First-principles data

Formula & Space group & Case & Functional & Result \\
\hline
Zr2Nb2SnGe & Cmcm & - & hybrid DFT (HSE06) & density of states within about 0.4 eV of the Fermi level 0.447 states/eV per atom; shear modulus (Hill average) 61.64 GPa; Young's modulus (Hill average) 161.8 GPa; highest zone-centre vibration of the computed cell 272.9 cm⁻¹; Poisson's ratio (Hill average) 0.313; longitudinal speed of sound in a polycrystal 5.375 km/s \\
fcc Y & - & - & DFT-LDA & density of states within about 0.4 eV of the Fermi level 1.426 states/eV per atom \\
WF5 & C2/c & - & rVV10 & density of states within about 0.4 eV of the Fermi level 0.592 states/eV per atom \\
Mg2Au2Al & C2/m & - & LAK & density of states within about 0.4 eV of the Fermi level 0.270 states/eV per atom \\
Ca3Pd6Sn2Pb & C2/m & - & hybrid DFT (HSE06) & density of states within about 0.4 eV of the Fermi level 0.396 states/eV per atom; highest zone-centre vibration of the computed cell 219.4 cm⁻¹ \\
MgInGa4Se8 & F-43m & - & HSE12s & density of states within about 0.4 eV of the Fermi level 0.172 states/eV per atom \\
SiGe4C & Cm & - & DFT (PBEsol) & density of states within about 0.4 eV of the Fermi level 0.078 states/eV per atom; shear modulus (Hill average) 65.69 GPa; Young's modulus (Hill average) 159.9 GPa; highest zone-centre vibration of the computed cell 639.3 cm⁻¹; energy of mixing from Si5C and Ge5C in the Imm2 structure 36.50 meV/atom; Poisson's ratio (Hill average) 0.217 \\
Ti2FeCoAl8 & I4/mmm & in the unit cell of Mn2FeCoAl8 & WC & density of states within about 0.4 eV of the Fermi level 0.488 states/eV per atom; spin polarisation near the Fermi level 10.33 %; largest spin moment on one atom 0.647 μB \\